Computed values

We ran r²SCAN+rVV10 on monoclinic Bi2Sr (C2/m, no. 12) and found that its formation energy is -0.61 eV per atom.

We ran r²SCAN on hexagonal Al3CuEr3Ge2 (P-62m, no. 189) and found that its shear elastic modulus is 61 GPa and its tensile modulus is 150 GPa.

We ran HSE06 on tetragonal AlN4PZn2 (I-4, no. 82) and found that its formation energy is -0.76 eV per atom.

When Hg8Zn3FeSe12 (P1) is calculated with r²SCAN+rVV10, the formation energy is -0.38 eV per atom.

We ran HSE06 on monoclinic BaP2 (P21/c, no. 14) and found that its theoretical minimum direct energy gap is 1.14 eV and its theoretical band gap including spin-orbit coupling is 1.14 eV.

We ran DD-r²SCANH with spin-orbit coupling on Mg3SeS2 (Cc) and found that its theoretical electronic band gap is 5.14 eV.

We ran r²SCAN on orthorhombic O9Pb3Ti2Zr (Pmm2, no. 25) and found that its ρ_calc is 7.75 g/cc, its energy relative to the most stable decomposition products is 23 meV atom⁻¹ and its atomization energy per atom is 5.86 eV per atom.

We ran r²SCAN on tetragonal Pd5SeTl (P4/mmm, no. 123) and found that its atomic volume is 16.9 Å³ per atom.